Computed values

| compound | system | theory | remark | result |
|---|---|---|---|---|
| pristine m-HfO2(-111) | ordered monolayer of the phosphonic acid C11H23O3P (R-PO(OH)2 → RPO3H* + H*, R = undec-10-enyl, H* on a surface anion), 4.58 molecules per square nanometre, with 2 in the computational cell | rev-vdW-DF2 | this kind of calculation missed its lab check; a proton has passed between the heads, so the equation gives their average form | monolayer thickness (top atom of the uncoated surface to top atom of the molecules, excluding H) 15.4 angstrom |
| β-silicon nitride | O_N–O_N complex, charge 0, on the N site with 3 Si at 1.73 to 1.74 Å, atom: Si with 1 O at 1.61 Å, 2 N at 1.73 to 1.74 Å and 1 Si at 2.27 Å, 1.6 Å from the defect | PBEsol ΔSCF on r2SCAN geometries | such values missed their lab check; the frozen core may make Si's shifts 10 to 20% too large | ΔEB(Si 2p) relative to the perfect crystal -0.60 eV |
| freestanding Hf0.5Zr0.5O2 membrane with (101) faces and 5 cation layers, derived from the tetragonal P42/nmc polymorph | indexed with a = 3.6 Å, b = 3.6 Å, c = 5.2 Å, Hf and Zr on alternating planes, each surface with 1 × (2 F in place of one O) per 45 Å² | PBEsol on r2SCAN+rVV10 geometries | not checked against measurements | γ_surf (mean of both faces, relative to the crystal and free HF and H2O at 0 K) 0.37 J/m2; E − E_ref (ref.: bulk monoclinic P21/c with isolated HF and H2O at 0 K) 211.4 meV per cation; energy of the parent bulk crystal relative to the bulk monoclinic (P21/c) phase 106.6 meV per cation; ΔE_rxn per O exchanged for 2 F (clean-slab reference, HF consumed, H2O formed, negative if favored) -2.376 eV; magnitude of the vacuum potential step across the slab 0.03 eV |
| a-SiO2 (4.1 OH/nm²) | trimethylaluminium adsorbed on a full inhibitor layer of bis(dimethylamino)dimethylsilane (bound by SiMe2(NMe2)2 + H* → SiC4H12N* + C2H7N; 2.1 per nm²), 1.45 nm² supercell | transition-state theory on optB88-vdW//r2SCAN+rVV10 | not checked against measurements; one patch of a glass that a learned potential made; the slab has a lower form; with estimated vibrations | Arrhenius activation energy for molecular desorption (250 °C) 1.23 eV; log10 of the rate coefficient for molecular desorption in s⁻¹ at 150 °C 4.2; log10 of the rate coefficient for molecular desorption in s⁻¹ at 250 °C 7.0; log10 of the rate coefficient for molecular desorption in s⁻¹ at 350 °C 8.9 |